crystal	symmetry	method	result
orthorhombic BaGe2PN5	#19	AMSET (on r2SCAN's bands)	mobility of electrons in the photodiode 23.2 cm²/(V s); mobility of holes in the photodiode 5.5 cm²/(V s)
tetragonal GaTl2Mg5(110)	#140	r²SCAN	surface energy 0.60 J/m²
orthorhombic OsPaGe	#62	r²SCAN	density 14.62 g/cm³; energy above competing phases 52 meV/atom; cohesive energy 6.64 eV/atom; states at Fermi level 0.61 per eV per atom
rhombohedral tin disulfide (SnS2)	#166	HSE06+D3	volume 21.8 Å³ per atom